SiO2 (space group P1), neutral F interstitial, 24-atom cell / GGA-PBEsol / largest host-atom relaxation distance: 1.258 Å
W (space group Im-3m), Ag substituting for W, 1 in 32 / GGA-PBEsol / substitutional energy: 2.4 eV
ordered Sn0.5Ge0.25Si0.25 (space group No. 160) / GGA-PBEsol / V/N: 28 Å^3/atom
ordered Mg0.5Cd0.5S, film with its surfaces parallel to the (11-20) planes, roughly 8 Å in thickness, a {110} face of the cubic parent, outermost sulfur substituted with tellurium / WC / calculated direct band gap: 1.328 eV